First-principles data

HISS+SOC gives Zr2Pt2AlBi (I-42d) a computed smallest direct gap of 1.188 eV and a hole mass (harmonic mean over directions) of 0.509 m_e.
SevenNet-0 (machine-learned potential) gives the (110) surface of FeRh5Ga4 (P4/mmm) (6.3 Å film) a surface energy of 1.44 J/m².
r2SCAN predicts that V$_3$SnO$_8$ (No. 3) has a density of states within about 0.4 eV of the Fermi level of 0.259 states/eV per atom, a spin polarisation near the Fermi level of 99.74 % and a largest spin moment on one atom of 0.994 μB.
HISS predicts that a nanosheet of MoVS$_3$Se (No. 6) (1-layer) has a computed band gap of 0.00 eV.
HSE06 predicts that a nanosheet of NbSe$_2$I$_2$ has a computed widest gap near the Fermi level of 2.087 eV and a computed gap between filled and empty levels of 2.087 eV.
r²SCAN+rVV10 predicts that Va$_{N}$[0] (5-fold site) in Ba$_2$VN$_3$ (No. 63) (cell size N$_{atoms}$ = 36) (remark: doubtful: the moment doesn't fit the electron count, so bands are partly filled on this k-mesh) has a net spin moment of the cell of 0.833 μB and a largest spin moment on one atom of 0.148 μB.
PBEsol predicts that V substituting for Ta in TaTe4 (P4/mcc) (1 in 8) (remark: doubtful: the moment doesn't fit the electron count, so bands are partly filled on this k-mesh) has a net spin moment of the cell of 1.418 μB and a largest spin moment on one atom of 1.180 μB.
MACE-MPA-0 (machine-learned potential) predicts that BaSr$_2$FeSn$_2$O$_9$ (No. 164) (remark: doubtful: the cell and its end members may not have kept one structure) has an energy of mixing from Sr3FeSn2O9 and Ba3FeSn2O9 in the P-3m1 structure of 2.507 meV/atom.
HISS gives a (1 1 0) slab of Hf$_5$VRu$_4$ (No. 123) (thickness t = 6.8 Å) a computed band gap of 0.00 eV.
PBEsol gives a neutral Sb-on-Te antisite (next to 2 Bi, 3 Li and 1 Sb) in Li2BiSbTe4 (P2/m) (32-atom cell) a computed widest gap near the Fermi level of 0.700 eV and a computed gap between filled and empty levels of 0.000 eV.
optB86b-vdW predicts that Hg substituting for Al in BiAlO3 (P4mm) (1 in 8) (remark: doubtful: it includes the strain energy of another functional's geometry) has a substitution energy of 9.09 eV.
MACE-MPA-0 (machine-learned potential) predicts that NbPtCu (No. 187) has a formation energy of -0.38 eV per atom.